Formula & Symmetry & Functional & Result \\
\hline
K₂CoF₅ & Pmmm & r2SCAN+U & EFG Vzz (Co) 20.5 ×10²¹ V/m²; quadrupole asymmetry parameter for cobalt 0.55; absolute value of the nuclear quadrupole coupling constant of cobalt 208 MHz; max. NQR freq. (Co) 43.2 MHz \\
Li₂AgBr₃ & Imm2 & r2SCAN+rVV10 & EFG Vzz (Li) 0.007 ×10²¹ V/m²; quadrupole asymmetry parameter for lithium 0.65; absolute value of the nuclear quadrupole coupling constant of lithium 0.0067 MHz; max. NQR freq. (Li) 0.0036 MHz; EFG Vzz (Ag) 1.77 ×10²¹ V/m²; quadrupole asymmetry parameter for silver 0.32 \\
Cu3Au-type La₃In & - & r²SCAN & EFG Vzz (La) 15.0 ×10²¹ V/m²; quadrupole asymmetry parameter for lanthanum 0.00; absolute value of the nuclear quadrupole coupling constant of lanthanum 74.7 MHz; max. NQR freq. (La) 16.0 MHz; EFG Vzz (In) 0.00 ×10²¹ V/m² \\
K₂Ag₂GeBr₆ & C2/m & r2SCAN+rVV10 & EFG Vzz (Ge) 2.57 ×10²¹ V/m²; quadrupole asymmetry parameter for germanium 0.20; absolute value of the nuclear quadrupole coupling constant of germanium 12.2 MHz; max. NQR freq. (Ge) 2.02 MHz \\